a-SiO2 at a surface coverage of 4.1 OH/nm², reaction (O)2Al(OiPr)* + H2O → (O)2Al(OH)* + iPrOH (co-reactant's ligand exchange; following O-H* + AlMe2(OiPr) → O-AlMe(OiPr)* + CH4 and then O-H* + O-AlMe(OiPr)* → (O)2Al(OiPr)* + CH4; the grafted Al is bonded to two O, one OH and one Si of the surface), simulation box cross-sectional area: 1.45 nm2; HSE06-D3(BJ)//r²SCAN+rVV10 with a ωB97M-V cluster correction (remark: r2SCAN+rVV10 missed its lab check on barriers; one patch of a glass that a learned potential made); activation energy from the adsorbed state: 0.46 eV; TS energy relative to isolated reactants: -0.79 eV; reverse energy barrier from the product state before desorption: 0.77 eV; overall barrier height including desorption, max(E_j − E_i) over all states i and later states j: 1.85 eV